First-principles data

reaction NH2* + NH* → NH3* + N* on Mo/N-terminated β-Mo2N(001) | optB88-vdW//rev-vdW-DF2 (remark: not checked against measurements; the program warned about an electronic state) | reaction energy with each species adsorbed separately 0.20 eV
beta-gallium oxide, complex of N at the O position and F at the O position (N(O)–F(O)), charge +1, spin 1/2, on the O site with 3 Ga at a mean 1.91 Å and the O site with 3 Ga at a mean 1.87 Å, about C1 symmetry, nucleus: O with 3 Ga at 1.80 to 1.97 Å, 2.88 Å from the atom with the most spin | HSE06 | principal component of A(¹⁷O) with the smallest absolute value -2.43 MHz | principal component of A(¹⁷O) with the second-largest magnitude -2.47 MHz | largest-magnitude principal value of the ¹⁷O hyperfine tensor -17.3 MHz | core-polarization contribution to the ¹⁷O isotropic hyperfine coupling constant 3.94 MHz
aqueous conversion of [Ge(C2O4)2(H2O)2] (octahedral, singlet, ligand bound by 4 carboxyl O) to [Ge(C2HO4)(C2O4)(OH)(H2O)2] (octahedral, singlet, ligand bound by 3 carboxyl O, protonated at carboxyl O), balanced by liquid water; ligand, in any protonation state: oxalate | ωB97M-V/SMD//B3LYP-D4 with no outer waters (remark: not checked against measurements) | standard Gibbs free energy change at 25 °C 21.1 kJ/mol
parallel bilayer of SnS2 on GaSe in AbbA AbC stacking, bottom-up stacking notation, uppercase anions, strained into a commensurate 1×1 cell | rev-vdW-DF2 (remark: not checked against measurements) | dipole potential step (upper vacuum relative to lower vacuum) -59.6 mV
CH₃N* → CH₃* + N* step on the Al-terminated γ-TiAl(110) slab | rev-vdW-DF2 | TS C···N distance (bond cleavage) 2.01 angstrom | rigid-slab imaginary frequency at the first-order saddle point, given as a positive number 638 cm-1 | net Bader charge of the adsorbate at the transition state -1.92 e | zero-point energy correction to the forward activation energy -0.09 eV
gas-phase dissociative electron attachment e⁻ + Ta(NEtMe)2 → Ta(NEtMe)⁻ + NEtMe | B2GP-PLYP-D3(BJ)//ωB97X-D3(BJ) (remark: not checked against measurements) | thermochemical onset at 0 K 4.03 eV
the gas-phase dissociative ionization e⁻ + BH2Et → BHEt + H⁺ + 2 e⁻ | B2GP-PLYP-D3(BJ)//ωB97X-D3(BJ) (remark: not checked against measurements) | thermochemical onset at 0 K 17.93 eV
ZrO₂ in the monoclinic P21/c structure with 3.12% O-site vacancies, uncompensated, Zr₃₂O₆₂ supercell in its lowest-energy orientation, clamped to the -2% biaxially strained (001) plane of the polar phase | r²SCAN+rVV10 (remark: not checked against measurements) | average clamped static dielectric constant 19.3 | static κ normal to the film at fixed strain, long axis out-of-plane, 2-fold axis in-plane 16.2 | orientationally averaged ε∞ 5.51 | ε_min^S (static, smallest principal value) 16.0 | intermediate principal static dielectric constant at constant strain 20.3 | highest principal static k value at fixed strain 21.4
Ru(0001) with no preadsorbed species, band of the skeletal bend at C bonded to two C and N (mixed with the skeletal bend at CH bonded to two C and Ru; the highest in wavenumber of 3 such; one mode per cell) at the reacting site after the step aniline → NHPh* + H* (aniline dissociates at a bond to H), in-plane cell area of 1.0 nm² | r²SCAN+rVV10 (remark: not checked against measurements; the product may have lower forms) | per-cell infrared absorption intensity for light polarized normal to the surface 0.0 km/mol
a-InGaZnO₄ (low density, 5.24 g/cc), Ga atom (neighbours O at 1.84, 1.84, 1.90 and 1.92 Å; nearest metal Zn at 3.02 Å; 4.48 Å from the defect) at an O vacancy (charge +1; the missing O was bonded to 1 In and 3 Zn; nearest metals In at 1.9 Å, Zn at 2.3 Å, Zn at 2.3 Å, Zn at 2.5 Å and Ga at 3.8 Å) | r2SCAN (remark: a learned potential made the glass; this form is never the stable one in HSE06) | spin-up minus spin-down s-electron count in the atomic PAW sphere 0.006 electrons | p-electron spin moment of the atom within its PAW sphere 0.005 electrons | d-orbital spin population in the atom's PAW sphere 0.000 electrons
amorphous Al₂O₃ with 7.2 OH per 100 Å² of surface, reaction [C5H7O2]* + Hf(NMe2)4 → NMe2* + [C5H7O2]Hf(NMe2)3* (Hf(NMe2)4 = tetrakis(dimethylamido)hafnium) at a full inhibitor layer of acetylacetone (enol) (bound by Hacac + OH* → C5H7O2* + H2O; 3.6 per nm²), A = 1.11 nm² per cell | r²SCAN+rVV10 (remark: not checked against measurements; a higher saddle may lie on the way; from a constrained structure, not a true saddle; one patch of a glass that a learned potential made; the slab has a lower form) | apparent activation energy relative to the separated reactants 0.77 eV | activation energy Ea referenced to the adsorbed state 1.50 eV
bare (110)-oriented molybdenum surface, C atom (in C8H10O2Ru; bonded to 3 H and C; one of 2 alike) of the adsorbed product of the step Ru(dmbd)(CO)3 → Ru(dmbd)(CO)2* + CO* (dmbd = 2,3-dimethylbutadiene), surface concentration Γ = 0.89 nm⁻² | RPBE ΔSCF on r²SCAN+rVV10 geometries (remark: not checked against measurements; the product may have lower forms; a charge-transfer final state, so the main line may lie higher) | core-level C 1s binding-energy shift (relative to C bonded to 3 H and C in gaseous Ru(dmbd)(CO)3, after adding the adsorbate-free surface's work function) -1.49 eV